Simulation summary

- InGaS3 (P61): SCAN+rVV10 (remark: doubtful: it includes the strain energy of another functional's geometry) E$_f$ -0.8 eV per atom
- Ga$_2$Zn$_2$Pt$_2$Mg (R$\bar{3}$m, #166), Pd$_{Pt}$ defect, sublattice concentration 1/8: r2SCAN+rVV10 substitution energy E$_{sub}$ 0.5 eV
- ZnRu$_2$W (P4/mmm, #123), (110) face, 8.6-Å-thick slab: DFT (r2SCAN) surface energy per unit area 2.5 J/m2
- RuPS (P21/c), (001) surface, 5.4 Å film: BLYP work function 4.8 eV
- H4Mn2P2SO9 (P1), close pair: PBEsol+DMFT (remark: not the ground state) largest long-lived d-shell local moment in the paramagnetic state 3.990 μ_B, max. instantaneous d moment 4.073 μ_B
- SnPb$_4$SSe$_4$ (C2/m, #12), (010) face, 4.3-Å-thick slab: hybrid DFT (HSE06) calculated electronic band gap 2.0 eV
- Te2Se (P63mc), sheet, 1 layer: r2SCAN+D4 (remark: doubtful) ionization potential (IP) 5.8 eV
- Zr2Ti2CuAg (P4mm): MS-B86bl volume 18 Å³ per atom
- Hf5CoZn4 (P4/mmm): hybrid DFT (HSE06) density of electronic states g(E) within roughly 0.2 eV on either side of the Fermi level 0.311 states/eV per atom
- GaPd$_2$Mg (P4/mmm, #123): DFT (r2SCAN) (remark: doubtful) density of electronic states g(E) within roughly 0.4 eV on either side of the Fermi level 0.344 states/eV per atom
- Ni4Cu3Al (I4/mmm): hybrid DFT (HSE06) calculated electronic band gap 0.0 eV
- GaMg$_2$PN$_4$ (Pmn2$_1$, #31), Cu$_{Mg}$ defect, 25% Cu doping: DFT (r2SCAN) total magnetic moment per cell 1 μ_B, max. atomic spin moment m$_s$ 0.499 μ_B
- BiGaPd$_2$Ti$_2$ (I$\bar{4}$2d, #122): r2SCAN+D3(BJ) hole eff. mass (directional harmonic avg.) 0.907 m_0
- Ag2SeO4 (Fddd), (001) surface, 15.7 Å film: hybrid DFT (HSE06) ionization potential (IP) 7.4 eV
- ordered Mg$_{0.5}$Cd$_{0.5}$Te (C2/m, #12), neutral Cd$_{Te}$ defect (next to 2 Cd and 4 Mg), periodic cell with 48 atoms: hybrid DFT (HSE06) density of electronic states g(E) within roughly 0.4 eV on either side of the Fermi level 0.095 states/eV per atom
- NiCo$_4$ (C2/m, #12), (100) face, 10.6-Å-thick slab: MEAM (force field) surface energy per unit area 2.0 J/m2